Computed values

cobalt aluminum selenide (Co4AlSe8) (space group F-43m); r2SCAN meta-GGA; free-carrier plasma frequency 1.28 eV; root-mean-square Fermi velocity 1.18 ×10⁵ m/s; ρλ 38.5 ×10⁻¹⁶ Ω m²
niobium vanadium silicide (Nb2V3Si) (space group R-3m); r2SCAN meta-GGA; shortest V–V distance 2.45 Å; closest V–Si contact distance 2.55 Å; closest Nb–Si contact distance 2.87 Å
BaCaVO9P2 (space group P21/c); r²SCAN+U shifted to the HSE06 gap; refractive index at 589 nm for light polarized at 36° to a 1.72; refractive index at 589 nm for light polarized along b 1.73; refractive index at 589 nm at 25° to the c axis 1.82
yttrium palladium zinc silicide (Y2Pd3ZnSi4) (space group P-4m2); r2SCAN meta-GGA; E_f -0.8 eV atom⁻¹
rubidium potassium rhodium hydride (Rb2KRhH6) (space group Fm-3m); r2SCAN meta-GGA; electron density-of-states effective mass 1.3 mₑ; effective density of states in the conduction band at room temperature 3.9e+19 cm^-3; E_CB2 − E_CB1 1.35 eV; energy separation between the two highest valence bands 0.00 eV
nickel iridium sulfide (NiIr5S8) (space group F-43m); r2SCAN meta-GGA; electronic density of states N(E_F) with SO coupling 0.51 per eV per atom; cohesive energy E_c including the spin-orbit interaction 4.69 eV atom⁻¹
dysprosium platinum germanide (DyPtGe) (space group Pnma); r2SCAN meta-GGA; unscreened Drude plasma energy 4.12 eV; smallest eigenvalue of the unscreened plasma frequency tensor 3.65 eV; lowest plasmon frequency 16.24 eV; percentage of solar radiation absorbed by an opaque slab 50 %; visible light transmittance of a 10 nm film 34 %; width of the hyperbolic region 0.00 eV
yttrium magnesium sulfide (Y6MgS8) (space group Fm-3m); r2SCAN meta-GGA; main component V_zz of the EFG tensor at Y -1.08 ×10²¹ V/m²; (V_xx − V_yy)/V_zz at the Y site 0.22; main component V_zz of the EFG tensor at Mg 0.00 ×10²¹ V/m²
LaNiAl (space group Pnma); r2SCAN meta-GGA; Bader partial charge averaged over La sites 1.16 e; Bader partial charge averaged over Ni sites -1.71 e; Bader partial charge averaged over Al sites 0.55 e
intermetallic LaAu5Ga3 (space group Cmcm); r2SCAN meta-GGA; volume-normalized absorption cross section of a small nanosphere in water (400–700 nm) 17 μm²/μm³; volume-normalized absorption cross section of a small nanosphere in water (700–1350 nm) 3.9 μm²/μm³
tin vanadium sulfide (SnV3S6) (space group P6322); r2SCAN meta-GGA; total magnetic moment per atom 0.0 μ_B/atom
intermetallic Hf4PtAl (space group I422); r2SCAN meta-GGA; Hf 5d orbital occupancy per atom 3.0; E_F-referenced center of mass of the occupied Hf 5d partial DOS -1.65 eV; Pt 5d orbital occupancy per atom 8.8; E_F-referenced center of mass of the occupied Pt 5d partial DOS -4.46 eV; Al 3p orbital occupancy per atom 2.5; E_F-referenced center of mass of the occupied Al 3p partial DOS -2.76 eV
cesium rubidium gold phosphide (Cs2Rb3AuP2) (space group P63/mmc); r²SCAN+rVV10; Bader partial charge averaged over Cs sites 0.65 e; Bader partial charge averaged over Rb sites 0.73 e; Bader partial charge averaged over Au sites -0.72 e; Bader partial charge averaged over P sites -1.37 e
ZnLiFrPo2 (space group I-4m2); r²SCAN+rVV10; hole eff. mass (ab plane) 0.56 mₑ; m_h* along c 2.8 mₑ
LiWO3 (space group C2/m); HSE06 hybrid DFT; calculated E_g (direct) 2.32 eV; calculated electronic band gap E_g with SOC included 2.22 eV
GdK3As2S8 (space group C2/c); r²SCAN+rVV10; effective valence band density of states (300 K) 3.6e+19 cm^-3; ΔE to next VB (same spin) 0.13 eV; energy separation between the spin-up and spin-down valence-band maxima 0.02 eV